1. FrNa2Bi (Pmmn), (100) surface, 8.2 Å film: MS-B86bl (remark: doubtful: it includes the strain energy of another functional's geometry) surface energy per unit area 0.28 J m⁻²
2. CdSiSb$_{2}$, (110) surface slab, slab thickness of about 9 Å, surface indexed in the ordered cell: HSE06 hybrid DFT computed lowest direct bandgap 0.855 eV
3. ordered Sn$_{0.25}$Ge$_{0.25}$Si$_{0.5}$O$_{2}$ (P-4, no. 81), neutral O vacancy (VO) (next to 1 Si), 24-atom cell, chemical potentials of the pure elements: AM05 (remark: doubtful: it includes the strain energy of another functional's geometry) formation enthalpy 3.21 eV
4. Zr$_{2}$NbRh (P4/mmm, no. 123), (110) surface plane, thickness t = 4.7 Å: r2SCAN meta-GGA surface energy per unit area 1.72 J m⁻²